tetragonal Rb2CdZn2Sn2Sb6 [I-42m, #121], temperature: 600, bands: hse06, carriers: holes, doping: 19 by phonons at Γ and the response to a field (r2SCAN) -> total (electronic + ionic) dielectric constant passed to AMSET 24.6, effective polar phonon frequency in energy units 12 meV
trigonal BaCu2SnTe4 [P3_121, #152], temperature: 600, bands: hse06, carriers: electrons, doping: 19 by phonons at Γ and the response to a field (r2SCAN+rVV10) -> total (electronic + ionic) dielectric constant passed to AMSET 14.7, effective polar phonon frequency in energy units 14 meV
CdZnSb2 [P21/c] by phonons at Γ and the response to a field (r2SCAN) -> total (electronic + ionic) dielectric constant passed to AMSET 30.0, effective polar phonon frequency in energy units 12 meV
cubic WFeGe [F-43m, #216], temperature: 900, bands: hse06, carriers: holes, doping: 19 by phonons at Γ and the response to a field (r2SCAN) -> total (electronic + ionic) dielectric constant passed to AMSET 44.7, effective polar phonon frequency in energy units 47 meV